Computed values

Q: What does GGA-PBE give for SnGe2Si (space group No. 8) (Cm-ordered, unlike-pair fraction 50%)?
A: The density ρ is 4.699 g/cm^3, the mean NN distance is 2.506 Å, the unit cell dimension a is 13.84 Å, the b lattice parameter is 4.176 Å, the unit-cell parameter c is 7.253 Å and the cell angle beta (conventional cell) is 99.91 °.

Q: What does rev-vdW-DF2 give for Ga2InB3Sb6 (space group P3m1)?
A: The density ρ is 6.420 g/cm^3, the mean NN distance is 2.433 Å, the unit cell dimension a is 3.753 Å, the unit-cell parameter c is 21.57 Å and the avg. 1NN shell distance (Sb site) is 2.727 Å.

Q: What does PBE+D3(BJ) give for ZrSnS3Se (space group P3m1)?
A: The density ρ is 4.668 g/cm^3, the mean NN distance is 2.593 Å, the unit cell dimension a is 3.685 Å, the unit-cell parameter c is 11.65 Å and the ⟨d_NN⟩ (Zr site, 6-fold coordination) is 2.566 Å.

Q: What does GGA-PBE give for SnO2 (space group P6222)?
A: The density ρ is 3.583 g/cm^3, the mean NN distance is 1.951 Å, the unit cell dimension a is 6.033 Å, the unit-cell parameter c is 6.648 Å and the d_min(Sn–any atom) is 1.951 Å.
Experimentally, SnO2 (phase not stated) has a density of 6.95 g/cm³ (tetragonal).

Task: estimate the GGA-PBE result for NbC (space group P63/mmc).
Answer: density ρ 7.753 g/cm^3, mean NN distance 2.241 Å, unit cell dimension a 3.116 Å, unit-cell parameter c 5.343 Å and ⟨d_NN⟩ (C site, 6-fold coordination) 2.241 Å
In experiments on NbC (face-centred cubic, Fm-3m), the density is 7.85 g/cm³ (theoretical density).

Task: estimate the r2SCAN+D3(BJ) result for Bi2As4SeTe8 (space group No. 8).
Answer: density ρ 6.758 g/cm^3, mean NN distance 2.829 Å, unit cell dimension a 21.64 Å, b lattice parameter 4.132 Å, unit-cell parameter c 11.11 Å and cell angle beta (conventional cell) 116.0 °

Task: estimate the rev-vdW-DF2 result for ZnSn3O4 (space group No. 99).
Answer: density ρ 5.700 g/cm^3, mean NN distance 2.157 Å, unit cell dimension a 3.869 Å, unit-cell parameter c 9.450 Å and ⟨d_NN⟩ (Zn site, 4-fold coordination) 2.007 Å

Task: estimate the PBE+D3(BJ) result for ZrReS3Te (space group No. 156).
Answer: density ρ 6.668 g/cm^3, mean NN distance 2.531 Å, unit cell dimension a 3.398 Å, unit-cell parameter c 12.48 Å and ⟨d_NN⟩ (Zr site, 6-fold coordination) 2.719 Å